Calculated properties

DFT-HSE06 run on Bi5 O8 S1 Sb1 in No. 1 (remark: doubtful: it includes the strain energy of another functional's geometry) finished: energy of mixing ΔE_mix (reference states: Bi6O8S and Sb6O8S, both in space group R-3) = -8.490 meV/atom